{"formula": "D019 Fe3Ge", "sg": "P63/mmc", "case": "-1.2% uniaxial strain along [0001]", "xc": "PBEsol+DMFT", "calculated bandgap energy [eV]": 0.0}
{"formula": "NbTe4", "sg": "#124", "xc": "DFT (LDA)", "calculated bandgap energy [eV]": 0.0, "observed": "band gap = 0 eV (metallic, no gap)"}
{"formula": "MnCo3Ga2", "sg": "#164", "case": "+2.4% [1-100] uniaxial strain", "xc": "DFT-PBEsol", "calculated bandgap energy [eV]": 0.0}
{"formula": "KCdFBrCl", "sg": "#1", "xc": "DFT-HSE06", "calculated bandgap energy [eV]": 4.8}
{"formula": "ordered Ga0.8Al0.2As", "sg": "#82", "xc": "DFT-r2SCAN", "calculated bandgap energy [eV]": 1.3, "observed": "Ga0.8Al0.2As (alloy, F-43m): band gap = 1.7 eV (film, host layers of quantum well solar cell)"}
{"formula": "BaFeSbO6", "sg": "#149", "case": "antiferromagnetic order between adjacent (10-11) planes", "xc": "DFT-HSE06", "calculated bandgap energy [eV]": 2.8}
{"formula": "ordered ZnS0.2Te0.8", "sg": "#82", "xc": "evGW0@r2SCAN", "calculated bandgap energy [eV]": 2.6}
{"formula": "RbKCdO2", "sg": "#107", "case": "+1.5% equibiaxial strain in (001)", "xc": "DFT (LDA)", "calculated bandgap energy [eV]": 1.6}